We ran SevenNet-l3i5 (machine-learned potential) on monoclinic MnCoSb$_{4}$ in P2/m and found that its mean atomic volume is 22 Å³ per atom.
When tetragonal Mn$_{2}$CoNi in P4/mmm is calculated with DFT-PBEsol, the mean atomic volume is 12 Å³ per atom.